Relaxed structures from a DFT study of CO on S's site in free-standing monolayer 1T-SnS2

They can include metastable forms and reference structures, such as a clean host or a free molecule. Learned potentials proposed many of the starting structures, and made any amorphous part.

A slab (COS71Sn36, charge +2), relaxed in r2SCAN+rVV10:
109
Lattice="21.931 0 0 -10.9655 18.9928 0 0 0 19" pbc="T T F"
S 20.1 0.761 7.686
S 0.253 4.371 7.686
S 2.037 0.934 7.863
S 3.789 4.222 8.057
S 11.031 16.766 8.058
S 5.609 1.029 8.152
S 7.365 4.229 8.24
S 1.832 7.408 8.169
S 5.489 7.397 8.241
S 9.132 13.706 8.241
S 12.813 13.665 8.24
S -7.225 16.786 8.152
S 7.293 16.868 8.169
S 9.199 1.05 8.294
S 12.804 1.078 8.346
S 16.388 1.159 8.271
S 10.955 4.239 8.324
S 14.548 4.269 8.34
S -1.948 7.386 8.271
S 9.127 7.402 8.304
S 12.753 7.409 8.345
S 16.37 7.425 8.34
S -3.669 10.53 8.347
S -0.005 10.531 8.324
S 3.649 10.552 8.309
S 7.299 10.558 8.298
S 10.947 10.553 8.305
S 14.6 10.551 8.325
S -5.448 13.667 8.295
S -1.798 13.684 8.335
S 1.845 13.707 8.347
S 5.479 13.722 8.309
S -3.586 16.842 8.269
S 0.043 16.872 8.335
S 3.671 16.897 8.323
S 18.225 4.249 8.515
Sn -1.171 2.787 8.675
Sn 1.991 3.03 9.343
Sn -10.767 18.919 9.344
Sn 18.29 0.023 9.501
Sn -0.012 6.307 9.502
Sn -7.192 18.924 9.52
Sn 5.538 3.139 9.628
Sn 3.65 6.29 9.621
Sn -9.088 15.792 9.628
Sn 9.171 15.853 9.621
Sn 7.291 6.331 9.734
Sn 10.956 12.679 9.734
Sn -5.431 15.793 9.712
Sn -3.599 18.965 9.712
Sn 9.129 3.163 9.765
Sn 12.713 3.182 9.82
Sn 16.225 3.202 9.841
Sn 10.913 6.353 9.804
Sn 14.528 6.384 9.842
Sn 18.134 6.505 9.842
Sn -1.827 9.506 9.788
Sn 1.828 9.474 9.753
Sn 5.472 9.488 9.753
Sn 9.11 9.513 9.776
Sn 12.747 9.531 9.805
Sn 16.394 9.558 9.821
Sn -7.312 12.671 9.766
Sn -3.638 12.655 9.802
Sn 0.018 12.651 9.814
Sn 3.666 12.656 9.801
Sn 7.312 12.676 9.754
Sn -1.793 15.807 9.786
Sn 1.845 15.817 9.813
Sn 5.502 15.839 9.753
Sn 0.014 18.981 9.801
Sn 3.647 18.987 9.788
C 19.264 3.65 9.931
O 0.196 1.997 9.96
S 18.446 2.385 10.948
S -1.98 4.989 10.947
S 1.694 5.042 10.901
S 9.273 18.17 10.901
S 3.606 2.049 10.979
S -9.109 18.011 10.979
S 5.411 5.221 11.127
S 10.977 14.862 11.128
S -5.478 17.935 11.127
S 7.275 2.091 11.178
S 9.081 5.272 11.239
S -0.042 8.264 11.157
S 3.606 8.339 11.174
S 7.269 8.427 11.225
S 5.489 11.603 11.241
S 9.129 11.649 11.225
S 12.768 11.658 11.24
S -7.312 14.813 11.179
S -3.643 14.77 11.243
S 7.374 14.866 11.173
S -1.819 17.928 11.243
S 5.615 18.062 11.156
S 10.931 2.106 11.275
S 14.568 2.1 11.313
S 12.734 5.288 11.291
S 16.375 5.317 11.295
S -3.672 8.491 11.314
S 10.922 8.466 11.266
S 14.581 8.486 11.291
S -5.496 11.639 11.276
S -1.812 11.578 11.275
S 1.829 11.555 11.26
S 0.02 14.76 11.278
S 3.701 14.797 11.26
S 1.86 17.938 11.275

A slab (COS71Sn36, charge +2), relaxed in r2SCAN+rVV10:
109
Lattice="21.931 0 0 -10.9655 18.9928 0 0 0 19" pbc="T T F"
S 20.017 0.858 7.741
S 0.127 4.393 7.742
S 1.988 0.963 7.753
S 14.484 4.272 7.892
S 18.22 4.253 7.863
S 16.336 7.479 7.892
S 5.58 1.039 8.008
S 3.709 4.238 7.971
S 12.701 7.44 8.009
S -7.248 16.806 8.008
S 10.978 16.826 7.971
S 9.187 1.041 8.116
S 12.824 1.038 8.126
S 16.508 1.062 8.1
S 7.321 4.231 8.076
S 10.923 4.227 8.067
S -1.803 7.331 8.099
S 1.816 7.4 8.126
S 5.461 7.403 8.124
S 9.089 7.411 8.095
S -3.625 10.534 8.126
S 10.92 10.581 8.095
S 14.594 10.586 8.067
S -5.446 13.681 8.116
S 9.113 13.728 8.124
S 12.79 13.703 8.076
S -3.591 16.845 8.116
S 7.293 16.885 8.127
S 0.007 10.517 8.214
S 3.639 10.555 8.212
S 7.275 10.572 8.162
S -1.784 13.685 8.192
S 1.847 13.706 8.24
S 5.472 13.729 8.213
S 0.049 16.861 8.192
S 3.688 16.894 8.214
Sn -1.507 2.98 8.747
Sn 16.303 3.283 9.232
Sn 18.102 6.399 9.232
Sn 0.136 0.023 9.251
Sn 1.875 3.035 9.252
Sn 14.519 6.389 9.398
Sn -7.231 18.947 9.382
Sn 5.497 3.141 9.489
Sn 12.738 3.181 9.514
Sn 0.034 6.3 9.536
Sn 3.653 6.286 9.542
Sn 10.913 6.35 9.528
Sn 12.75 9.533 9.528
Sn 16.407 9.537 9.513
Sn -9.11 15.827 9.489
Sn 9.176 15.852 9.543
Sn 7.355 18.979 9.537
Sn 14.625 0.019 9.638
Sn 9.122 3.164 9.563
Sn 7.288 6.329 9.569
Sn -1.841 9.484 9.638
Sn 5.472 9.488 9.641
Sn 9.112 9.512 9.589
Sn -7.316 12.676 9.564
Sn -3.644 12.653 9.622
Sn 7.313 12.675 9.642
Sn 10.957 12.682 9.57
Sn -5.446 15.805 9.555
Sn -1.804 15.814 9.643
Sn -3.617 18.973 9.555
Sn 0.013 18.988 9.622
Sn 1.832 9.478 9.672
Sn 0.009 12.648 9.695
Sn 3.663 12.657 9.701
Sn 1.844 15.827 9.695
Sn 5.501 15.833 9.672
O 0.11 2.046 9.855
C 19.568 3.474 10.645
S 3.579 2.059 10.849
S 16.449 5.276 10.786
S -9.131 18.03 10.849
S 14.719 2.228 10.937
S 1.73 5.041 10.888
S 12.809 5.301 10.943
S -3.708 8.297 10.936
S 14.608 8.415 10.943
S 9.294 18.138 10.888
S 7.286 2.102 11.009
S 10.985 2.139 11.042
S 5.441 5.219 11.006
S 9.127 5.275 11.026
S 10.962 8.443 11.015
S -5.497 11.575 11.042
S 12.789 11.616 11.026
S -7.315 14.798 11.009
S 10.995 14.837 11.006
S -5.49 17.942 10.972
S -0.067 8.305 11.088
S 3.621 8.349 11.088
S 7.3 8.42 11.071
S -1.853 11.558 11.123
S 5.494 11.6 11.133
S 9.152 11.626 11.071
S -3.659 14.761 11.08
S 0.004 14.77 11.149
S 7.373 14.847 11.089
S -1.82 17.947 11.08
S 1.858 17.984 11.123
S 5.568 18.063 11.088
S 1.816 11.567 11.161
S 3.684 14.803 11.161
S 18.469 2.364 11.259
S -1.956 4.982 11.257

A slab (COS71Sn36), relaxed in r2SCAN+rVV10:
109
Lattice="21.931 0 0 -10.9655 18.9928 0 0 0 19" pbc="T T F"
S 3.832 4.323 7.461
S 1.814 1.06 7.646
S -0.002 4.208 7.645
S 5.492 1.047 7.651
S 12.783 1.049 7.727
S 9.144 1.055 7.695
S 7.37 4.233 7.651
S 10.99 4.224 7.711
S 14.634 4.213 7.749
S -1.844 7.374 7.703
S 1.826 7.398 7.652
S 5.524 7.432 7.651
S 9.168 7.403 7.695
S 12.81 7.388 7.728
S 16.457 7.369 7.743
S -3.66 10.545 7.715
S -0.013 10.549 7.694
S 3.658 10.557 7.695
S 7.326 10.571 7.711
S 10.976 10.566 7.729
S 14.622 10.552 7.727
S -5.492 13.716 7.715
S -1.839 13.711 7.708
S 1.817 13.711 7.71
S 5.473 13.711 7.728
S 9.138 13.732 7.749
S 12.783 13.732 7.743
S -7.329 16.874 7.703
S -3.664 16.872 7.694
S -0.011 16.876 7.71
S 3.636 16.871 7.731
S 16.417 1.044 7.759
S 20.023 1.008 7.756
S 18.282 4.194 7.775
S 7.285 16.861 7.759
S 10.946 16.899 7.773
Sn 2.036 3.287 8.736
Sn 3.642 0.007 9.13
Sn 5.543 3.169 9.078
Sn -0.001 6.316 9.129
Sn 7.336 6.346 9.129
Sn 3.689 6.382 9.078
Sn 1.825 9.498 9.144
Sn -3.655 18.99 9.144
Sn 16.425 3.141 9.242
Sn 20.049 3.125 9.246
Sn 9.158 3.167 9.158
Sn 12.79 3.159 9.197
Sn -3.645 6.318 9.223
Sn 10.98 6.335 9.18
Sn 14.629 6.326 9.209
Sn -5.48 9.492 9.19
Sn -1.826 9.485 9.17
Sn 5.494 9.512 9.159
Sn 9.149 9.507 9.181
Sn 12.799 9.5 9.194
Sn -7.313 12.666 9.191
Sn -3.661 12.658 9.178
Sn -0.008 12.656 9.17
Sn 3.645 12.657 9.177
Sn 7.304 12.662 9.198
Sn 10.965 12.671 9.209
Sn -9.144 15.842 9.223
Sn -5.492 15.834 9.171
Sn -1.837 15.823 9.17
Sn 1.813 15.819 9.182
Sn 5.46 15.814 9.208
Sn 9.105 15.82 9.243
Sn -0.009 18.986 9.177
Sn 3.632 18.98 9.207
Sn 7.274 18.972 9.236
Sn 10.904 18.966 9.24
C -0.294 1.937 10.506
S 3.587 2.197 10.469
S 1.868 5.174 10.469
S 5.479 5.274 10.542
S 7.292 2.126 10.602
S 10.941 2.108 10.647
S 9.131 5.28 10.621
S 0.027 8.419 10.61
S 3.659 8.418 10.602
S 7.31 8.433 10.621
S -1.826 11.596 10.638
S 1.821 11.589 10.631
S 5.469 11.586 10.648
S -3.663 14.778 10.638
S -0.016 14.763 10.641
S -1.846 17.941 10.631
S -5.489 17.972 10.611
S 14.573 2.103 10.685
S 18.177 2.064 10.732
S -1.782 5.325 10.67
S 12.786 5.277 10.661
S 16.447 5.273 10.686
S -3.647 8.447 10.655
S 10.966 8.441 10.65
S 14.624 8.445 10.663
S -5.479 11.609 10.652
S 9.135 11.6 10.662
S 12.798 11.608 10.664
S 7.28 14.735 10.686
S -7.302 14.777 10.655
S 3.628 14.751 10.658
S 10.962 14.773 10.686
S 1.796 17.925 10.657
S 5.437 17.911 10.684
S 9.051 17.878 10.731
S -9.075 17.952 10.668
O 0.177 2.209 11.539

A slab (COS71Sn36, charge +1, net moment 1 μB), relaxed in r2SCAN+rVV10:
109
Lattice="21.931 0 0 -10.9655 18.9928 0 0 0 19" pbc="T T F"
S 3.809 4.309 7.401
S 20.079 1.041 7.649
S 1.781 1.062 7.583
S 5.482 1.052 7.582
S 9.14 1.054 7.623
S 12.788 1.051 7.643
S -0.017 4.177 7.583
S 7.36 4.23 7.578
S 10.981 4.222 7.626
S 14.617 4.217 7.639
S 18.246 4.221 7.609
S -1.836 7.373 7.616
S 1.825 7.386 7.582
S 5.516 7.424 7.577
S 9.16 7.398 7.612
S 12.8 7.388 7.633
S 16.446 7.383 7.634
S -3.659 10.546 7.635
S -0.008 10.547 7.624
S 3.655 10.554 7.622
S 7.32 10.564 7.626
S 10.971 10.556 7.633
S 14.621 10.551 7.636
S -5.49 13.716 7.635
S -1.835 13.712 7.636
S 1.82 13.713 7.638
S 5.477 13.714 7.643
S 9.133 13.715 7.638
S 12.79 13.716 7.633
S -7.326 16.881 7.615
S -3.663 16.877 7.624
S -0.007 16.878 7.638
S 3.645 16.877 7.647
S 10.952 16.856 7.608
S 16.435 1.048 7.651
S 7.298 16.874 7.651
Sn 2.037 3.287 8.707
Sn 5.547 3.17 9.01
Sn 20.006 3.177 9.043
Sn 3.692 6.384 9.01
Sn 10.927 18.902 9.042
Sn 9.158 3.167 9.083
Sn 12.785 3.163 9.108
Sn 16.41 3.156 9.112
Sn -0.001 6.337 9.056
Sn 7.335 6.345 9.054
Sn 10.974 6.335 9.095
Sn 14.616 6.333 9.104
Sn 18.264 6.34 9.098
Sn -1.829 9.496 9.094
Sn 1.826 9.505 9.077
Sn 5.494 9.512 9.083
Sn 9.146 9.502 9.095
Sn 12.795 9.497 9.103
Sn 16.445 9.498 9.102
Sn -3.658 12.66 9.103
Sn -0.006 12.66 9.102
Sn 3.646 12.66 9.102
Sn 7.304 12.656 9.107
Sn 10.965 12.657 9.104
Sn 14.621 12.658 9.102
Sn -5.483 15.826 9.093
Sn -1.832 15.822 9.102
Sn 1.815 15.82 9.109
Sn 5.462 15.814 9.116
Sn 9.11 15.799 9.112
Sn 12.795 15.812 9.098
Sn -7.305 18.989 9.056
Sn -3.649 18.987 9.077
Sn -0.006 18.986 9.103
Sn 3.634 18.981 9.116
Sn 7.272 18.97 9.124
S 3.575 2.177 10.409
S 1.845 5.173 10.409
C -0.295 1.938 10.51
S 7.288 2.119 10.532
S -1.799 5.261 10.54
S 5.468 5.267 10.474
S 9.129 5.277 10.544
S 0.015 8.414 10.542
S 3.652 8.418 10.532
S 7.307 8.432 10.544
S -9.137 17.97 10.539
S -5.498 17.964 10.542
S 10.951 2.109 10.569
S 14.604 2.105 10.584
S 18.252 2.097 10.581
S 12.792 5.275 10.57
S 16.457 5.268 10.566
S -3.645 8.432 10.566
S 10.965 8.441 10.564
S 14.625 8.44 10.57
S -5.482 11.607 10.571
S -1.828 11.596 10.567
S 1.822 11.592 10.563
S 5.475 11.595 10.568
S 9.137 11.606 10.569
S 12.794 11.611 10.57
S -7.313 14.786 10.565
S -3.664 14.777 10.567
S -0.011 14.766 10.573
S 3.641 14.76 10.579
S 7.298 14.76 10.584
S 10.963 14.783 10.565
S -1.843 17.94 10.563
S 1.811 17.931 10.579
S 5.462 17.925 10.589
S 9.115 17.923 10.581
O 0.017 2.118 11.599

A slab (COS71Sn36, charge +2), relaxed in HSE06:
109
Lattice="21.9573 0 0 -10.9787 19.0156 0 0 0 19" pbc="T T F"
S 1.997 0.958 7.741
S 0.119 4.394 7.748
S 20.039 0.865 7.755
S 14.493 4.282 7.883
S 18.241 4.257 7.869
S 16.348 7.489 7.883
S 5.591 1.039 7.995
S 3.713 4.241 7.962
S 12.712 7.45 8.005
S -7.255 16.822 7.997
S 10.99 16.847 7.97
S 9.202 1.041 8.11
S 12.843 1.038 8.129
S 16.54 1.065 8.117
S 7.33 4.236 8.068
S 10.935 4.232 8.062
S -1.804 7.328 8.107
S 1.818 7.406 8.127
S 5.467 7.412 8.122
S 9.099 7.422 8.093
S -3.628 10.543 8.123
S 10.93 10.595 8.094
S 14.61 10.598 8.062
S -5.45 13.695 8.109
S 9.123 13.745 8.129
S 12.804 13.719 8.072
S -3.59 16.862 8.109
S 7.304 16.908 8.139
S 0.007 10.526 8.217
S 3.645 10.568 8.216
S 7.284 10.586 8.166
S -1.783 13.699 8.19
S 1.853 13.722 8.246
S 5.481 13.747 8.221
S 0.055 16.88 8.194
S 3.698 16.917 8.226
Sn -1.499 2.977 8.758
Sn 0.146 0.019 9.232
Sn 1.886 3.033 9.227
Sn 16.313 3.297 9.206
Sn 18.112 6.406 9.206
Sn 14.531 6.4 9.379
Sn -7.234 18.966 9.352
Sn 5.506 3.143 9.461
Sn 9.132 3.166 9.541
Sn 12.749 3.184 9.497
Sn 0.039 6.306 9.528
Sn 3.659 6.292 9.523
Sn 7.296 6.335 9.549
Sn 10.923 6.358 9.509
Sn 12.763 9.546 9.509
Sn 16.426 9.55 9.493
Sn -7.325 12.692 9.542
Sn -9.118 15.845 9.466
Sn -5.45 15.822 9.529
Sn 9.189 15.87 9.533
Sn -3.618 18.993 9.529
Sn 7.368 18.999 9.541
Sn 14.644 0.022 9.633
Sn -1.846 9.492 9.623
Sn 5.479 9.499 9.627
Sn 9.122 9.523 9.574
Sn -3.648 12.667 9.601
Sn 7.322 12.69 9.632
Sn 10.97 12.698 9.554
Sn -1.804 15.831 9.625
Sn 0.015 19.01 9.606
Sn 1.836 9.488 9.658
Sn 0.009 12.662 9.682
Sn 3.669 12.672 9.691
Sn 1.848 15.846 9.687
Sn 5.509 15.851 9.668
O 0.131 2.038 9.824
C 19.597 3.476 10.644
S 3.591 2.057 10.807
S 16.463 5.284 10.751
S -9.133 18.047 10.811
S 14.733 2.239 10.903
S 1.739 5.044 10.852
S 12.82 5.308 10.908
S -3.719 8.306 10.897
S 14.622 8.428 10.907
S -5.494 17.962 10.929
S 9.312 18.157 10.862
S 7.294 2.103 10.967
S 10.994 2.142 11.008
S 5.448 5.221 10.967
S 9.136 5.28 10.989
S 7.308 8.428 11.038
S 10.974 8.453 10.981
S -5.506 11.591 11.005
S 9.164 11.639 11.042
S 12.804 11.631 10.991
S -7.321 14.815 10.97
S -3.663 14.778 11.042
S 11.012 14.855 10.974
S -1.823 17.968 11.043
S -0.066 8.315 11.059
S 3.626 8.357 11.056
S -1.857 11.57 11.09
S 1.817 11.579 11.132
S 5.5 11.613 11.107
S 0.003 14.787 11.119
S 3.688 14.82 11.138
S 7.384 14.864 11.065
S 1.858 18.007 11.097
S 5.574 18.085 11.07
S 18.508 2.367 11.259
S -1.948 4.978 11.251

A slab (COS71Sn36, charge -1, net moment 1 μB), relaxed in r2SCAN+rVV10:
109
Lattice="21.931 0 0 -10.9655 18.9928 0 0 0 19" pbc="T T F"
S 1.903 0.998 7.521
S -0.012 4.312 7.522
S 5.513 1.045 7.622
S 20.032 1.014 7.612
S 3.699 4.245 7.573
S 7.322 4.221 7.644
S -1.848 7.408 7.641
S 1.834 7.416 7.618
S 5.49 7.394 7.641
S -0.005 10.565 7.637
S 3.661 10.564 7.647
S -1.829 13.717 7.648
S -7.3 16.856 7.642
S -3.646 16.873 7.641
S 9.152 1.054 7.652
S 12.791 1.053 7.673
S 16.427 1.051 7.683
S 10.974 4.22 7.67
S 14.63 4.217 7.692
S 18.268 4.219 7.686
S 9.145 7.389 7.662
S 12.799 7.384 7.679
S 16.449 7.379 7.681
S -3.661 10.557 7.655
S 7.315 10.558 7.665
S 10.968 10.557 7.676
S 14.62 10.551 7.671
S -5.481 13.71 7.656
S 1.828 13.72 7.652
S 5.48 13.717 7.667
S 9.14 13.727 7.686
S 12.789 13.721 7.679
S 0.002 16.883 7.655
S 3.647 16.879 7.667
S 7.295 16.869 7.68
S 10.961 16.877 7.681
Sn 1.84 3.172 8.899
Sn 0.008 0.016 9.081
Sn 3.651 0.003 9.077
Sn 7.312 -0.002 9.105
Sn 10.967 0 9.126
Sn 18.285 0.005 9.147
Sn -1.811 3.163 9.086
Sn 5.476 3.152 9.093
Sn 9.136 3.163 9.122
Sn 12.795 3.161 9.144
Sn 0 6.325 9.074
Sn 3.64 6.332 9.091
Sn 7.305 6.328 9.111
Sn 10.967 6.33 9.136
Sn -5.479 9.495 9.133
Sn -1.825 9.494 9.112
Sn 1.827 9.498 9.099
Sn 5.48 9.496 9.116
Sn 9.138 9.498 9.132
Sn 12.794 9.497 9.14
Sn -7.31 12.666 9.132
Sn -3.656 12.661 9.118
Sn 0 12.661 9.109
Sn 3.656 12.663 9.121
Sn 7.308 12.666 9.138
Sn 10.965 12.674 9.147
Sn -9.133 15.846 9.149
Sn -5.484 15.831 9.114
Sn -1.829 15.828 9.111
Sn 1.828 15.828 9.122
Sn 5.482 15.83 9.141
Sn 3.658 18.991 9.144
Sn 16.458 3.147 9.172
Sn -3.636 6.326 9.153
Sn 14.63 6.325 9.151
Sn 9.127 15.846 9.166
C -0.1 2.05 10.307
S 3.643 2.109 10.52
S 1.821 5.267 10.518
S 7.304 2.116 10.573
S 10.952 2.109 10.598
S 14.596 2.112 10.619
S 18.227 2.081 10.629
S -1.799 5.345 10.597
S 5.472 5.271 10.555
S 9.13 5.277 10.587
S 12.786 5.279 10.608
S 16.45 5.281 10.619
S 0.011 8.445 10.557
S 3.658 8.434 10.569
S 7.307 8.435 10.584
S 10.962 8.44 10.601
S 14.62 8.446 10.606
S -3.657 8.456 10.595
S -5.478 11.61 10.594
S -1.825 11.609 10.578
S 1.827 11.605 10.575
S 5.476 11.596 10.592
S 9.137 11.6 10.604
S 12.795 11.605 10.604
S 7.301 14.75 10.614
S -7.301 14.764 10.594
S -3.652 14.772 10.58
S -0.004 14.769 10.58
S 3.645 14.763 10.594
S 10.97 14.772 10.614
S -9.067 17.928 10.595
S -5.475 17.945 10.561
S -1.829 17.937 10.58
S 1.816 17.932 10.597
S 5.468 17.928 10.607
S 9.09 17.91 10.625
O 0.036 2.124 11.479

A slab (COS71Sn36, charge -2), relaxed in r2SCAN+rVV10:
109
Lattice="21.931 0 0 -10.9655 18.9928 0 0 0 19" pbc="T T F"
S 1.945 0.988 7.532
S 19.986 0.986 7.53
S 0.002 4.36 7.534
S -3.64 16.875 7.649
S 3.64 16.874 7.65
S 5.52 1.05 7.658
S 9.149 1.055 7.666
S 12.782 1.055 7.665
S 16.411 1.05 7.657
S 3.668 4.229 7.68
S 7.305 4.221 7.691
S 10.966 4.222 7.683
S 14.626 4.221 7.689
S 18.264 4.229 7.679
S -1.841 7.422 7.661
S 1.841 7.421 7.662
S 5.48 7.382 7.691
S 9.135 7.384 7.689
S 12.796 7.384 7.689
S 16.451 7.382 7.69
S -3.659 10.562 7.666
S 0 10.569 7.653
S 3.66 10.562 7.667
S 7.311 10.551 7.682
S 10.966 10.554 7.687
S 14.621 10.551 7.681
S -5.475 13.708 7.664
S -1.827 13.717 7.653
S 1.828 13.717 7.653
S 5.476 13.708 7.665
S 9.14 13.721 7.686
S 12.791 13.721 7.685
S -7.286 16.854 7.656
S 0 16.883 7.652
S 7.286 16.854 7.656
S 10.966 16.868 7.674
Sn -0.001 0.049 9.037
Sn -1.784 3.141 9.042
Sn 1.785 3.142 9.043
Sn 3.641 0.009 9.108
Sn 7.305 0 9.127
Sn 10.966 0.002 9.126
Sn 14.626 0 9.126
Sn 18.291 0.009 9.107
Sn 9.132 3.161 9.144
Sn 12.8 3.161 9.144
Sn 0 6.315 9.113
Sn -5.475 9.494 9.143
Sn -1.824 9.493 9.129
Sn 1.825 9.493 9.13
Sn 5.476 9.494 9.145
Sn 12.795 9.498 9.149
Sn -7.309 12.67 9.141
Sn -3.656 12.662 9.126
Sn 0 12.659 9.115
Sn 3.657 12.662 9.127
Sn 7.31 12.67 9.142
Sn -5.484 15.833 9.125
Sn -1.83 15.829 9.113
Sn 1.83 15.829 9.113
Sn 5.485 15.833 9.126
Sn 5.457 3.143 9.162
Sn 16.474 3.143 9.161
Sn -3.622 6.321 9.163
Sn 3.623 6.321 9.164
Sn 7.294 6.322 9.156
Sn 10.966 6.33 9.151
Sn 14.637 6.322 9.155
Sn 9.137 9.498 9.15
Sn 10.966 12.681 9.151
Sn -9.13 15.861 9.157
Sn 9.131 15.861 9.157
C 0.003 2.104 10.278
S 3.715 2.058 10.612
S 7.33 2.114 10.608
S 10.966 2.106 10.604
S 14.601 2.114 10.607
S 18.215 2.057 10.612
S 5.484 5.276 10.62
S 9.141 5.278 10.614
S 12.791 5.278 10.614
S 16.447 5.277 10.619
S -1.813 5.355 10.615
S 1.813 5.353 10.615
S 7.314 8.443 10.614
S 10.966 8.442 10.615
S 14.617 8.443 10.613
S -3.669 8.457 10.609
S 0 8.46 10.585
S 3.669 8.457 10.61
S -5.48 11.61 10.603
S -1.828 11.617 10.589
S 1.828 11.617 10.589
S 5.48 11.61 10.604
S 9.139 11.605 10.611
S 12.792 11.604 10.611
S -7.304 14.754 10.604
S -3.647 14.768 10.586
S 0 14.773 10.578
S 3.648 14.768 10.587
S 7.305 14.754 10.605
S 10.966 14.772 10.614
S -9.064 17.912 10.608
S -5.467 17.929 10.58
S -1.819 17.934 10.587
S 1.82 17.934 10.587
S 5.468 17.929 10.58
S 9.065 17.912 10.608
O 0.001 2.105 11.47

A slab (COS71Sn36, charge -2, net moment 2 μB), relaxed in r2SCAN+rVV10:
109
Lattice="21.931 0 0 -10.9655 18.9928 0 0 0 19" pbc="T T F"
S 20.033 1.005 7.522
S 0.009 4.309 7.521
S 1.893 1.018 7.606
S 16.411 1.052 7.633
S 18.232 4.247 7.585
S -1.843 7.421 7.633
S 5.509 1.056 7.681
S 9.132 1.06 7.675
S 12.79 1.062 7.661
S 3.662 4.222 7.687
S 7.301 4.207 7.694
S 10.959 4.221 7.679
S 14.609 4.211 7.656
S 1.853 7.413 7.652
S 5.472 7.387 7.688
S 9.143 7.393 7.686
S 12.776 7.397 7.673
S 16.451 7.402 7.656
S 3.66 10.546 7.669
S 10.963 10.544 7.686
S -3.662 10.551 7.662
S 0.004 10.565 7.655
S 7.311 10.552 7.684
S 14.617 10.557 7.679
S -5.489 13.72 7.676
S -1.819 13.724 7.665
S 1.819 13.722 7.663
S 5.49 13.716 7.669
S 9.133 13.727 7.689
S 12.8 13.732 7.694
S 7.3 16.848 7.651
S -7.297 16.86 7.681
S -3.646 16.877 7.672
S -0.002 16.872 7.664
S 3.646 16.873 7.654
S 10.969 16.877 7.688
Sn 20.093 3.172 8.905
Sn -0.007 0.02 9.084
Sn 3.646 0.005 9.144
Sn 7.309 -0.002 9.146
Sn 10.965 0.001 9.136
Sn 14.62 -0.001 9.119
Sn 18.282 0.003 9.085
Sn 1.807 3.163 9.081
Sn 12.795 3.164 9.134
Sn 16.454 3.153 9.107
Sn -3.641 6.333 9.108
Sn 0.001 6.325 9.085
Sn 10.964 6.331 9.147
Sn 14.625 6.329 9.128
Sn -5.481 9.496 9.135
Sn -1.827 9.499 9.119
Sn 1.825 9.495 9.129
Sn 5.479 9.495 9.147
Sn 12.793 9.499 9.147
Sn -3.656 12.663 9.137
Sn 0 12.661 9.128
Sn 3.657 12.662 9.136
Sn 7.31 12.666 9.147
Sn -5.482 15.83 9.147
Sn -1.828 15.828 9.134
Sn 1.829 15.828 9.128
Sn 5.483 15.831 9.128
Sn 5.472 3.148 9.172
Sn 9.136 3.162 9.15
Sn 3.637 6.326 9.16
Sn 7.302 6.326 9.159
Sn 9.137 9.497 9.153
Sn -7.308 12.666 9.151
Sn 10.966 12.673 9.159
Sn -9.128 15.845 9.173
Sn 9.134 15.846 9.16
C 0.103 2.053 10.305
S 18.293 2.116 10.531
S -1.823 5.259 10.531
S 3.701 2.088 10.627
S 7.331 2.112 10.623
S 10.977 2.12 10.61
S 14.627 2.117 10.588
S 1.806 5.334 10.604
S 5.471 5.272 10.627
S 9.153 5.271 10.62
S 12.79 5.269 10.604
S 16.47 5.264 10.574
S -3.657 8.433 10.589
S 10.968 8.44 10.616
S 14.625 8.448 10.605
S -0.009 8.45 10.576
S 3.657 8.453 10.609
S 7.311 8.456 10.621
S -5.485 11.593 10.61
S -1.817 11.602 10.597
S 1.815 11.603 10.599
S 5.489 11.604 10.612
S 9.126 11.6 10.621
S 12.805 11.597 10.62
S -7.301 14.754 10.623
S -3.645 14.778 10.608
S 0.003 14.771 10.597
S 3.653 14.786 10.599
S 7.302 14.766 10.609
S 10.963 14.785 10.627
S -9.093 17.909 10.628
S -5.463 17.927 10.61
S -1.827 17.927 10.608
S 1.838 17.932 10.597
S 5.471 17.942 10.575
S 9.075 17.926 10.605
O -0.029 2.129 11.479
